DFT results

At the DFT-HSE06 level, a Si dangling bond (Si_2O≡Si•) near the interface of the HfO2/SiO2 stack with Si(001) (model 2) (0.5 Å into the Si from interface 1, the upper (001) face of Si against SiO2, total charge +1, reaction: Si-H + H on an anion → bare Si + H2) (remark: one path at one site in one model; the reactants have a lower arrangement; this method missed its lab check) shows an energy of the reaction's starting structure, taking an isolated uncharged dangling bond plus free H2 plus a hole at the silicon valence-band top as zero of -0.45 eV.
According to HISS, a Si dangling bond (backed by three Si, a centre of the Pb family) near the interface of Si4O5N2 on Si(001) (0.9 Å into the Si from interface 1, total charge +1, reaction: Si-H + H on an anion → bare Si + H2) (remark: one path at one site in one model; the H2 is bound to the site; the same calculation in HSE06 missed its lab check) has an energy of the reaction's starting structure, taking an isolated uncharged dangling bond plus free H2 plus a hole at the silicon valence-band top as zero of -0.83 eV, a relative energy of the transition state (zero: isolated neutral dangling bond + gaseous H2 + hole at the top of the Si valence band) of 0.38 eV and a ΔE of the final state (reference: dangling bond alone at q = 0, free H2, one hole at the Si VBM) of 0.09 eV.
At the DFT-HSE06 level, an unsaturated bond on a Si atom bonded to three other Si atoms, close to the interface of SiO2 on Si(001) (0.7 Å into the Si from interface 2, total charge +1, reaction: Si-H + H on an anion → bare Si + H2) (remark: one path at one site in one model; an end point may not be fully relaxed; the reactants have a lower arrangement; this method missed its lab check) shows an energy of the reaction's starting structure, taking an isolated uncharged dangling bond plus free H2 plus a hole at the silicon valence-band top as zero of 0.01 eV.
At the HISS level, an unsaturated bond on a Si atom bonded to three other Si atoms, close to the interface of Al2O3 on Si(001) (0.9 Å into the Si from interface 1, the upper (001) face of Si against Al2O3, total charge +1, reaction: Si-H + H on an anion → bare Si + H2) (remark: one path at one site in one model; the same calculation in HSE06 missed its lab check) shows an energy of the reaction's starting structure, taking an isolated uncharged dangling bond plus free H2 plus a hole at the silicon valence-band top as zero of -2.06 eV.